Crystal, Symmetry, Case, Functional, Result
tetragonal Sr4TlO5, I4/m, -, r2SCAN, net moment 0.00 μB per atom
tetragonal Pd2CaNa2, I4/mmm, -, r2SCAN, net moment 0.00 μB per atom
Ni(HNO3)(NO3)2, P1, (001) surface, r²SCAN+U+rVV10, surface energy 0.14 J/m²
monoclinic ZnCdCu4Ge2O8, P2/c, -, r2SCAN, density 6.27 g/cm³; energy above competing phases 34 meV/atom; cohesive energy 4.26 eV/atom